Calculated properties

HfTiNb2O6N2 (P-1); GLLB-SC; calculated difference between the direct and fundamental band gaps (GLLB-SC) 0.09 eV